Crystal  Method  Remark  Result  experimental value
I-42d ZnSnP2(110) on F-43m ZnS(110)  r2SCAN+rVV10  -  reversible work per unit area to separate the interface into two free surfaces 1.53 J/m^2; shortest interfacial contact distance 2.30 Å; dipole-induced energy shift at the interface -0.06 eV  -
Ge/Al0.3125Ga0.6875As grown on Ge(110)  HSE06 with spin–orbit coupling  this method failed a lab check: barrier for electrons  conduction band lineup (Al0.3125Ga0.6875As measured from Ge) 0.213 eV  -
P6_3/mmc MoTe2(0001)/R-3m NaTmS2(0001) heterostructure  r2SCAN+rVV10 with HSE06 band edges  4f levels left out  valence band lineup (MoTe2 measured from NaTmS2) -0.49 eV; conduction band lineup (MoTe2 measured from NaTmS2) -2.45 eV  -
amorphous Al0.7Sc0.3O1.5/4H-SiC  r2SCAN with hybrid band edges  a learned potential made the glass; this method failed a lab check: barrier for electrons  conduction band offset (Al0.7Sc0.3O1.5 relative to 4H-SiC) 1.155 eV  -
amorphous Y0.9Nb0.1O1.6 on GaN  dielectric-dependent PBE0  a learned potential made the glass  calculated band gap of the dielectric 5.696 eV  -
largely disordered Y on amorphous Al2O3 with 4.5 O/nm² between them  r2SCAN with HSE06 band edges  a learned potential made the glass; doubtful  Schottky barrier height for holes 5.17 eV  -
amorphous Ta0.9Be0.1O1.43N0.61 on 4H-SiC  dielectric-dependent PBE0  a learned potential made the glass  calculated band gap of the dielectric 3.877 eV  -
MgS0.0625Te0.9375/Cd0.9375Mg0.0625Te on CdTe(001)  HSE06 with spin–orbit coupling  -  conduction band lineup (Cd0.9375Mg0.0625Te measured from MgS0.0625Te0.9375) -0.848 eV; valence band lineup (MgS0.0625Te0.9375 measured from Cd0.9375Mg0.0625Te) -0.606 eV; calculated energy gap of MgS0.0625Te0.9375 2.813 eV; calculated energy gap of Cd0.9375Mg0.0625Te 1.359 eV  -
WSeS/SnS vdW heterojunction  r2SCAN+rVV10  -  interlayer adhesion energy 19.05 meV/Å^2; vdW gap width 3.331 Å; interface dipole (ID) 0.092 eV  -
C2/m TiO(20-1)/P6_3/mmc InGaO3(10-10) interface  r2SCAN+rVV10  -  shortest interfacial contact distance 1.96 Å; dipole-induced potential shift at the interface -1.17 eV  -
SiH/MoS2 vdW heterojunction  r2SCAN+rVV10 with HSE06 band edges  -  conduction band lineup (SiH measured from MoS2) 1.536 eV  -
P-4m2 CdZnTe2(100) [zincblende (110)]/I-42d ZnSnSb2(110) heterostructure  HSE06  not checked against measurements  valence band lineup (CdZnTe2 measured from ZnSnSb2) -0.79 eV; conduction band lineup (CdZnTe2 measured from ZnSnSb2) 0.38 eV  -
Pnma PtSi(100)/F-43m GaSb(110) interface  r2SCAN+rVV10  -  shortest interfacial contact distance 2.51 Å; dipole-induced potential shift at the interface 0.65 eV  -
Pd(001) on C(0001) (graphite structure)  r2SCAN+rVV10  this method failed its lab check  reversible work per unit area to separate the interface into two free surfaces 0.69 J/m^2; adhesion work (no more than twice the surface energy of the metal) 0.69 J/m^2; contact angle 132 °  Pd on C (graphite): work of adhesion = 2.5 J/m² (1833 K, liquid metal, contact angle)
R-3m PdCoO2(01-12) on Pmn21 AgCu2PS4(110)  r2SCAN+rVV10  -  shortest interfacial contact distance 1.91 Å; dipole-induced potential shift at the interface 0.28 eV  -
Fm-3m Ir(110)/P2_13 RuSi(110) interface  r2SCAN+rVV10  this method failed a lab check: work of separation  work per unit area to separate the interface into two free surfaces 5.34 J/m^2  -
I41md NbAs(103) on P63/mmc WS2(0001)  r2SCAN+rVV10  this method failed a lab check: work of separation  work per unit area to separate the interface into two free surfaces 0.34 J/m^2  -
Fm-3m Pd(100) on Pnma LaLuO3(100)  r2SCAN+rVV10 with HSE06 band edges  this method failed a lab check: a barrier's change between two metals on one substrate  Schottky barrier height for electrons 3.72 eV; Schottky barrier height for holes 2.83 eV  -
P6_3/mmc Cr2AlC(0001)/P-3m1 NiTe2(0001) interface  r2SCAN+rVV10  -  work per unit area to separate the interface into two free surfaces 2.63 J/m^2; shortest interfacial contact distance 2.52 Å; contact potential difference 0.04 eV  -
Fd-3m TiW(110) [bcc (110)] on P63/mmc NiAs(10-10)  r2SCAN+rVV10  -  work per unit area to separate the interface into two free surfaces 3.24 J/m^2; shortest interfacial contact distance 2.48 Å; contact potential difference -0.39 eV  -
crystalline MoTaC2/amorphous ZrO2 interface, with 7 O/nm² at the interface  r2SCAN  a learned potential made the glass  Φm of the separated electrode 5.674 eV  -
I-42d SiO2(110) on R-3m Bi2Se3(0001)  r2SCAN+rVV10 with HSE06 band edges  -  valence band lineup (SiO2 measured from Bi2Se3) -3.74 eV  -
P6_3/mmc Ti2GaC(0001)/P-6m2 TaN(10-11) interface  r2SCAN+rVV10  -  work per unit area to separate the interface into two free surfaces 4.26 J/m^2; shortest interfacial contact distance 2.50 Å; contact potential difference 0.46 eV  -
amorphous Be0.6Nb0.4O1.6 on GaN  r2SCAN  a learned potential made the glass  volumetric mass density of the gate dielectric 3.316 g/cc; ion-clamped dielectric constant of the insulator 3.282  -
P63/mmc Ti2AlN(0001) on Pm-3m SrMg(111)  r2SCAN+rVV10  -  work per unit area to separate the interface into two free surfaces 2.41 J/m^2; shortest interfacial contact distance 2.92 Å; contact potential difference 1.88 eV  -
N-terminated MoN(11−20) (δ-MoN type)–Au(111) interface  r2SCAN+rVV10  -  reversible work per unit area to separate the interface into two free surfaces 0.85 J/m^2; adhesion work (no more than twice the surface energy of the metal) 0.85 J/m^2; contact angle 108 °; interfacial spacing d 2.01 Å  -
R32 Ni3Se2(10-11) on P63/mmc BN(0001)  r2SCAN+rVV10  -  shortest interfacial contact distance 3.35 Å; dipole-induced potential shift at the interface 0.35 eV  -
Ir/GaAs(100)  r2SCAN  -  interface energy 1.18 J/m^2  -
Fm-3m TbAs(100)/F-43m GaP(110) interface  r2SCAN+rVV10  -  shortest interfacial contact distance 2.35 Å; dipole-induced potential shift at the interface -0.73 eV  -
Fm-3m BaF2(110)/P4/mmm TiAl(001) interface  r2SCAN+rVV10  this method missed its lab check  film material's bulk k-value (static, out-of-plane) 7.33; bulk ε∞ of the film material along the surface normal 2.30  -
BiAl0.5Sc0.5O3/Ca0.5Pb0.5TiO3 grown on LaAlO3(001)  a dielectric-dependent hybrid with spin–orbit coupling  this method failed a lab check: barrier for electrons  conduction band lineup (Ca0.5Pb0.5TiO3 measured from BiAl0.5Sc0.5O3) -0.620 eV  -
β-Al1.25In0.5Ga0.25O3/β-AlGaO3 on β-Ga2O3(001)  a dielectric-dependent hybrid with spin–orbit coupling  this method failed a lab check: barrier for holes  valence band lineup (β-Al1.25In0.5Ga0.25O3 measured from β-AlGaO3) 0.003 eV  -